Computed values

RPBE run on Zn diffusion along the (11-24)[1-100] symmetric tilt grain boundary in hcp Ru (remark: the same calculation in r2SCAN missed its lab check) finished: segregation energy, E_seg, with respect to the most stable bulk site in Ru (negative for attraction) = -0.74 eV
GGA-PBEsol run on H diffusion along the coincidence interface of Ru(0001) with Ti(0001), matched at 16:13 surface cells, rotated by 13.9°, Ti strained by 2.2% and 2.2% (remark: the same calculation in r2SCAN missed its lab check; an idealized interface; metastable, as the host can rebuild around the defect; the defect probably lies lower away from the interface) finished: segregation energy, E_seg, with respect to the most stable bulk site in Ru (negative for attraction) = -0.50 eV
GGA-PBEsol run on Cu diffusion along the coincidence interface of Ru(0001) with O-terminated α-quartz SiO2(0001), matched at 13:4 surface cells, rotated by 13.9°, SiO2 strained by -0.9% and -0.9% (remark: the same calculation in r2SCAN missed its lab check; an idealized interface) finished: segregation energy, E_seg, with respect to the most stable bulk site in Ru (negative for attraction) = -1.00 eV
GGA-PBEsol run on Cl diffusion along the coincidence interface of Ru(0001) with Si-terminated 3C-SiC(111), matched at 4:3 surface cells, rotated by 30°, SiC strained by 1.4% and 1.4% (remark: the same calculation in r2SCAN missed its lab check; an idealized interface) finished: segregation energy, E_seg, with respect to the most stable bulk site in Ru (negative for attraction) = -1.69 eV